1. wurtzite AlN [P63mc], Ti on Al's site next to Zr on Al's site, charge -1, spin 1/2, about Cs symmetry, nucleus: Al with 4 N at 1.87 to 1.88 Å, 2.83 Å from the atom with the most spin, mean of 2 alike: PBEsol on HSE06 geometries (remark: the ground state is unsure) ²⁷Al nuclear quadrupole coupling constant (NQCC) -3.23 MHz, net unpaired spin inside the atomic Voronoi polyhedron 0.036 electrons
2. α-Al2O3 [R-3c, #167], niobium incorporated on the aluminum sublattice (NbAl), charge 0, spin 1, about C3 symmetry, nucleus: Al with 6 O at 1.84 to 1.97 Å, 2.86 Å from the atom with the most spin, mean of 3 alike: r²SCAN on HSE06 geometries ²⁷Al nuclear quadrupole coupling constant (NQCC) -2.05 MHz, net unpaired spin inside the atomic Voronoi polyhedron 0.004 electrons